Simulation summary

Al9Pt3Y2 in C2/c, No. 15 by DFT-r2SCAN → Y 4d orbital occupancy per atom 2.5, band center ε_4d − EF of occupied Y states -3.16 eV, Pt 5d orbital occupancy per atom 9.0, band center ε_5d − EF of occupied Pt states -5.44 eV, Al 3p orbital occupancy per atom 2.2, band center ε_3p − EF of occupied Al states -4.72 eV
Y2CoPdAl4 in Amm2 by DFT-r2SCAN → Al 3p orbital occupancy per atom 2.3, band center ε_3p − EF of occupied Al states -2.75 eV
ordered Hf0.25Ti0.75Mn2 in P3m1, No. 156 by DFT-r2SCAN → Hf 5d orbital occupancy per atom 3.3, band center ε_5d − EF of occupied Hf states -1.98 eV, Ti 3d orbital occupancy per atom 2.9, band center ε_3d − EF of occupied Ti states -1.41 eV, Mn 3d orbital occupancy per atom 5.7, band center ε_3d − EF of occupied Mn states -2.72 eV
Fe4MnZr5 in P4/mmm, No. 123 by DFT-r2SCAN → Zr 4d orbital occupancy per atom 3.2, band center ε_4d − EF of occupied Zr states -2.11 eV, Mn 3d orbital occupancy per atom 5.6, band center ε_3d − EF of occupied Mn states -2.93 eV, Fe 3d orbital occupancy per atom 6.9, band center ε_3d − EF of occupied Fe states -1.68 eV
Co2NiPd6 in Fmmm, No. 69 by DFT-r2SCAN → Co 3d orbital occupancy per atom 7.6, band center ε_3d − EF of occupied Co states -2.76 eV, Ni 3d orbital occupancy per atom 8.7, band center ε_3d − EF of occupied Ni states -2.01 eV, Pd 4d orbital occupancy per atom 9.3, band center ε_4d − EF of occupied Pd states -2.90 eV
C24H24I2S2Si2 in P-1, No. 2 by r2SCAN+rVV10 → Si 3p orbital occupancy per atom 1.9, C 2p orbital occupancy per atom 3.2, H 1s orbital occupancy per atom 0.6, centroid of the occupied H 1s PDOS (E_VBM = 0) -5.85 eV, S 3p orbital occupancy per atom 3.9, I 5p orbital occupancy per atom 5.0
HfZr2Bi3 in Cmcm by r2SCAN+rVV10 → Bi 6p orbital occupancy per atom 3.5, band center ε_6p − EF of occupied Bi states -2.91 eV
CrGa2Mo5 in P-4m2, No. 115 by DFT-r2SCAN → Mo 4d orbital occupancy per atom 5.3, band center ε_4d − EF of occupied Mo states -2.67 eV, Cr 3d orbital occupancy per atom 5.1, band center ε_3d − EF of occupied Cr states -2.05 eV, Ga 4s orbital occupancy per atom 1.0, band center ε_4s − EF of occupied Ga states -7.69 eV
S5Sm2Zr in Pnma, No. 62 by DFT-r2SCAN → Sm 5d orbital occupancy per atom 1.8, Zr 4d orbital occupancy per atom 2.6, S 3p orbital occupancy per atom 4.7, centroid of the occupied S 3p PDOS (E_VBM = 0) -2.50 eV
Ba3Pd2Sn4 in C2/m, No. 12 by DFT-r2SCAN → Ba 5p orbital occupancy per atom 6.0, band center ε_5p − EF of occupied Ba states -13.75 eV, Pd 4d orbital occupancy per atom 9.5, band center ε_4d − EF of occupied Pd states -2.72 eV, Sn 5s orbital occupancy per atom 1.6, band center ε_5s − EF of occupied Sn states -7.14 eV
Sc4NiPt2Ag in R-3m by DFT-r2SCAN → Sc 3d orbital occupancy per atom 1.9, band center ε_3d − EF of occupied Sc states -2.51 eV, Ni 3d orbital occupancy per atom 8.9, band center ε_3d − EF of occupied Ni states -1.88 eV, Pt 5d orbital occupancy per atom 9.0, band center ε_5d − EF of occupied Pt states -3.92 eV
Au2CaGa2Zn in P-3m1, No. 164 by DFT-r2SCAN → Au 5d orbital occupancy per atom 9.6, band center ε_5d − EF of occupied Au states -5.38 eV, Zn 3d orbital occupancy per atom 10, band center ε_3d − EF of occupied Zn states -7.85 eV, Ga 4s orbital occupancy per atom 1.5, band center ε_4s − EF of occupied Ga states -6.59 eV
Ca2Pd7 in R-3m by DFT-r2SCAN → Pd 4d orbital occupancy per atom 9.4, band center ε_4d − EF of occupied Pd states -2.58 eV
C14H12Cl2N2O in P-1, No. 2 by r2SCAN+rVV10 → C 2p orbital occupancy per atom 2.7, centroid of the occupied C 2p PDOS (E_VBM = 0) -5.55 eV, H 1s orbital occupancy per atom 0.7, centroid of the occupied H 1s PDOS (E_VBM = 0) -6.00 eV, O 2p orbital occupancy per atom 4.6, centroid of the occupied O 2p PDOS (E_VBM = 0) -3.28 eV
BaCuIn6 in P4/mmm, No. 123 by DFT-r2SCAN → Ba 5p orbital occupancy per atom 5.9, band center ε_5p − EF of occupied Ba states -14.17 eV, Cu 3d orbital occupancy per atom 9.7, band center ε_3d − EF of occupied Cu states -3.18 eV, In 5s orbital occupancy per atom 1.1, band center ε_5s − EF of occupied In states -5.82 eV
orthorhombic Nd2NiO4 in Cmce, No. 64 by r2SCAN+U → Nd 5d orbital occupancy per atom 1.3, centroid of the occupied Nd 5d PDOS (E_VBM = 0) -3.64 eV, Ni 3d orbital occupancy per atom 8.2, centroid of the occupied Ni 3d PDOS (E_VBM = 0) -2.95 eV, O 2p orbital occupancy per atom 5.0, centroid of the occupied O 2p PDOS (E_VBM = 0) -3.14 eV
BaCaNi4Si2 in P-6m2, No. 187 by DFT-r2SCAN → Ba 5p orbital occupancy per atom 6.0, band center ε_5p − EF of occupied Ba states -13.91 eV, Ni 3d orbital occupancy per atom 9.0, band center ε_3d − EF of occupied Ni states -1.97 eV, Si 3p orbital occupancy per atom 3.5, band center ε_3p − EF of occupied Si states -3.45 eV
LaCo9Ga4 in I4/mcm by DFT-r2SCAN → Ga 4s orbital occupancy per atom 1.3, band center ε_4s − EF of occupied Ga states -7.24 eV, Ga 4p orbital occupancy per atom 2.6, band center ε_4p − EF of occupied Ga states -3.66 eV
Ba6Cu9O20Y3 in Pmmm, No. 47 by DFT-r2SCAN → O 2p orbital occupancy per atom 5.2, band center ε_2p − EF of occupied O states -2.85 eV
Ba2Rh in P-3m1 by r2SCAN+rVV10 → Ba 5p orbital occupancy per atom 6.0, band center ε_5p − EF of occupied Ba states -13.62 eV, Rh 4d orbital occupancy per atom 9.1, band center ε_4d − EF of occupied Rh states -1.42 eV
IrRu3V in P21/m, No. 11 by DFT-r2SCAN → V 3d orbital occupancy per atom 3.8, band center ε_3d − EF of occupied V states -1.95 eV, Ru 4d orbital occupancy per atom 7.2, band center ε_4d − EF of occupied Ru states -3.10 eV, Ir 5d orbital occupancy per atom 7.8, band center ε_5d − EF of occupied Ir states -3.82 eV
Au2Cu2Ga in C2/c, No. 15 by DFT-r2SCAN → Cu 3d orbital occupancy per atom 9.8, band center ε_3d − EF of occupied Cu states -2.90 eV, Au 5d orbital occupancy per atom 9.7, band center ε_5d − EF of occupied Au states -5.15 eV, Ga 4s orbital occupancy per atom 1.4, band center ε_4s − EF of occupied Ga states -7.06 eV
CrMnNbO6 in P42nm, No. 102 by r2SCAN+U → O 2p orbital occupancy per atom 4.9, centroid of the occupied O 2p PDOS (E_VBM = 0) -3.38 eV
C14H15NO2 in P21, No. 4 by r2SCAN+rVV10 → N 2p orbital occupancy per atom 3.6, centroid of the occupied N 2p PDOS (E_VBM = 0) -6.31 eV